{"compound": "Ge₂Si₂TiV", "space_group": "C2, monoclinic", "method": "optB88-vdW", "density of states within about 0.2 eV of the Fermi energy [states/eV per atom]": 0.434}